| Compound | Space group | System | Method | Number of broken bonds per unit area [per nm²] | Longitudinal elastic constant normal to the plane [GPa] |
|---|---|---|---|---|---|
| TaSi$_{2}$ (tantalum disilicide) | P6$_{2}$22 | mode I cleavage on (0001), C40-type structure, split across a 2.19 Å interlayer gap, exposing tantalum and silicon on each face | r²SCAN | 30.4 | 483 |